La4P2Te3 (#187) by MACE-MPA-0 (machine-learned potential) (remark: without LO-TO splitting) => ω_max(Γ) 170 1/cm
RbNaO (P4/nmm), at 6 GPa by WC => mean atomic volume 18.3 Å3/atom
BaTe3 (#113) by DFT-PBEsol => mean atomic volume 33.0 Å3/atom
InAlO3 (#155) by DFT (LDA) => electron effective mass 0.27 m_e
Y2GaInN4 (#8) by DFT-PBEsol => calculated direct band gap 0.843 eV
MgCdZn3Te5 (#160) by DFT-PBEsol => calculated direct band gap 0.941 eV
Pb2BiTaO6 (R-3), +1% uniaxial strain along [11-20] by MACE-MPA-0 (machine-learned potential) => elastic strain energy 0.384 meV atom⁻¹, uniaxial normal stress (compression negative) 0.798 GPa
Y6ScGaN8 (#166) by DFT-r2SCAN => hole effective mass (harmonic mean over directions) 0.506 m_e